Calculated properties

Q: What does LAK on r2SCAN geometries give for an O atom (bonded to 1 In, 1 Ga and 2 Zn; to 3 In and 1 Ga without the defect; 3.79 Å from the defect) at an O vacancy holding one H (charge -1; as H on metal; the missing O was bonded to 3 In and 1 Zn; nearest metals In at 2.0 Å, In at 2.1 Å, Zn at 2.3 Å, In at 2.5 Å and Zn at 3.3 Å) in amorphous oxide with a metal composition of In:Ga:Zn = 2:1:1 (remark: such values missed their lab check; a learned potential made the glass; it may ionize in a larger cell; metals trap two of the electrons, and in HSE06 such forms are almost never as stable as charge +1; includes a lasting rearrangement of the glass)?
A: The quadrupole coupling C_Q of ¹⁷O is 2.47 MHz.

Task: estimate the LAK on r2SCAN geometries result for an O atom (bonded to 2 Ga and 1 Zn at 1.82 to 1.97 Å) in low-density a-InGaZnO4 (ρ = 5.53 g/cm³) (non-defective cell, melt-quench realization 1) (remark: such values missed their lab check; a learned potential made the glass).
Answer: quadrupole coupling C_Q of ¹⁷O 5.07 MHz

Task: estimate the HSE06 on r2SCAN geometries result for an O atom (bonded to 4 In; 3.05 Å from the defect) at an O vacancy (charge +2; the missing O was bonded to 3 In and 1 Ga; nearest metals In at 2.2 Å, Ga at 2.2 Å, In at 2.4 Å, In at 2.7 Å and Zn at 3.0 Å) in amorphous oxide with a metal composition of In:Ga:Zn = 4:1:1 (remark: such values missed their lab check; a learned potential made the glass; includes a lasting rearrangement of the glass).
Answer: quadrupole coupling C_Q of ¹⁷O 3.78 MHz

Q: What does HSE06 on r2SCAN geometries give for an O atom (bonded to 1 Ga and 3 Zn; 3.81 Å from the defect) at an O vacancy holding one H (charge -1; as H on metal; the missing O was bonded to 4 Zn; nearest metals Zn at 1.9 Å, Zn at 2.1 Å, Zn at 2.1 Å, Zn at 2.8 Å and Zn at 3.0 Å) in amorphous oxide with a metal composition of In:Ga:Zn = 1:1:4 (remark: such values missed their lab check; a learned potential made the glass; it may ionize in a larger cell; metals trap two of the electrons, and in HSE06 such forms are almost never as stable as charge +1)?
A: The quadrupole coupling C_Q of ¹⁷O is -1.54 MHz.

Q: What does HSE06 on r2SCAN geometries give for an O atom (bonded to 4 Zn; 3.89 Å from the defect) at interstitial H (charge -1; as H on metal; nearest metals Zn at 1.6 Å, Zn at 1.7 Å, Zn at 2.7 Å, Zn at 2.7 Å and Zn at 2.8 Å) in amorphous In-Zn-O with In:Zn = 1:5 (remark: such values missed their lab check; a learned potential made the glass; usually not the lowest form at this charge)?
A: The quadrupole coupling C_Q of ¹⁷O is 2.72 MHz.

Task: estimate the HSE06 on r2SCAN geometries result for an O atom (bonded to 3 Ga at 1.85 to 1.97 Å) in amorphous oxide with a metal composition of In:Ga:Zn = 1:3:2 (non-defective cell, melt-quench realization 3) (remark: such values missed their lab check; a learned potential made the glass).
Answer: quadrupole coupling C_Q of ¹⁷O 5.71 MHz

Q: What does HSE06 on r2SCAN geometries give for an O atom (neighbours In at 2.05 Å (which has 5 O), In at 2.17 Å (5 O), In at 2.18 Å (6 O), In at 2.26 Å (6 O); 3.9 Å from the defect) at interstitial H (charge -1; as H on metal; nearest metals In at 1.8 Å, In at 1.9 Å, Ga at 3.1 Å, Ga at 3.3 Å and In at 3.3 Å) in amorphous In-Ga-Zn oxide (In:Ga:Zn = 10:1:1) (remark: such values missed their lab check; a learned potential made the glass; usually not the lowest form at this charge; includes a lasting rearrangement of the glass; the sign means little, as η is near 1)?
A: The quadrupole coupling C_Q of ¹⁷O is -2.02 MHz and the field-gradient asymmetry η is 0.71.

Task: estimate the HSE06 on r2SCAN geometries result for an O atom (bonded to 1 In and 2 Ga; 3.60 Å from the defect) at interstitial H (charge -1; as H on metal; nearest metals Zn at 1.6 Å, Ga at 1.8 Å, Ga at 2.7 Å, Ga at 3.4 Å and Ga at 3.4 Å) in amorphous In-Ga-Zn oxide (In:Ga:Zn = 1:4:1) (remark: such values missed their lab check; a learned potential made the glass; usually not the lowest form at this charge).
Answer: quadrupole coupling C_Q of ¹⁷O 4.13 MHz

Task: estimate the r2SCAN meta-GGA result for an O atom (bonded to 2 In and 1 Ga; 2.86 Å from the defect) at interstitial H (charge +1; as a hydroxyl; nearest metals Ga at 2.5 Å, Ga at 2.6 Å, In at 2.7 Å, In at 2.8 Å and In at 2.9 Å) in amorphous In-Ga oxide (In:Ga = 2:1) (remark: such values missed their lab check; a learned potential made the glass).
Answer: quadrupole coupling C_Q of ¹⁷O 5.30 MHz and field-gradient asymmetry η 0.59

Q: What does r2SCAN meta-GGA give for an O atom (bonded to 4 In; 3.58 Å from the defect) at interstitial H (charge +1; as a hydroxyl; nearest metals In at 2.4 Å, Ga at 2.6 Å, In at 2.7 Å, In at 2.9 Å and Ga at 3.2 Å) in amorphous In-Ga-O with In:Ga = 3:1 (remark: such values missed their lab check; a learned potential made the glass)?
A: The quadrupole coupling C_Q of ¹⁷O is 4.09 MHz and the field-gradient asymmetry η is 0.67.

Task: estimate the HSE06 on r2SCAN geometries result for an O atom (bonded to 2 Ga and 1 Zn; 2.66 Å from the defect) at interstitial H (charge +1; as a hydroxyl; nearest metals Ga at 2.3 Å, Zn at 2.3 Å, Ga at 2.4 Å, Ga at 2.6 Å and Zn at 2.8 Å) in amorphous Ga-Zn-O with Ga:Zn = 1:1 (remark: such values missed their lab check; a learned potential made the glass).
Answer: quadrupole coupling C_Q of ¹⁷O 6.04 MHz

Task: estimate the LAK on r2SCAN geometries result for an O atom (bonded to 1 In and 3 Zn at 1.93 to 2.26 Å) in amorphous In-Zn-O with In:Zn = 1:3 (non-defective cell, melt-quench realization 1) (remark: such values missed their lab check; a learned potential made the glass).
Answer: quadrupole coupling C_Q of ¹⁷O 3.00 MHz